Simulation summary

crystal; space group; case; method; remark; isotropic HFCC of titanium-47 [MHz]; axial component of the ⁴⁷Ti hyperfine tensor, (A∥ − a_iso)/2 [MHz]
rutile titania; P42/mnm; titanium-site osmium, charge 0, spin 1, about D2h symmetry, nucleus: Ti with 6 O at 1.91 to 2.00 Å, 3.59 Å from the atom with the most spin, mean of 4 alike; DD-PBE0 on HSE06 geometries; hardly checked against measurements for such a metal; -0.43; -0.34